formula  system  method  remark  log₁₀ of the rate coefficient in cm³ molecule⁻¹ s⁻¹ at 100 °C in the high-pressure limit  log₁₀ of the rate coefficient in cm³ molecule⁻¹ s⁻¹ at 200 °C in the high-pressure limit  log₁₀ of the rate coefficient in cm³ molecule⁻¹ s⁻¹ at 300 °C in the high-pressure limit  log₁₀ of the rate coefficient in cm³ molecule⁻¹ s⁻¹ at 400 °C in the high-pressure limit
gas-phase abstraction Pt(CH3)2(cod) + Br → Pt(CH2)(CH3)(cod) + HBr  cod: 1,5-cyclooctadiene  transition-state theory with Eckart tunneling on PBE0-D3(BJ)//ωB97X-D3(BJ)  not checked against measurements  -12.6  -12.0  -11.9  -11.8
the gas-phase ligand exchange BBr3 + SiCl(CH3)3 → BBr2Cl + SiBr(CH3)3  -  transition-state theory with Eckart tunneling on PW6B95-D3(BJ)//ωB97X-D3(BJ)  not checked against measurements  -29.2  -26.2  -24.3  -22.9